DFT results

With r²SCAN, we obtain for Ag replacing Mg in Mg₄CuGa (space group I422, No. 97) (1 in 16) (remark: doubtful) a substitution energy of 0.1 eV.
With PBEsol, we obtain for S replacing As (8-fold site) in KCd₄As₃ (space group R3̄m, No. 166) (1 in 12) a substitution energy of -0.3 eV.
With rVV10, we obtain for As substituting for S (site 2 of 5) in W2MoS5Te (space group P3m1) (1 in 20) a substitution energy of 1.8 eV.
With r²SCAN, we obtain for Rh substituting for Ga in chalcopyrite CuGaS2 (space group I-42d) (1 in 8) a substitution energy of 2.3 eV.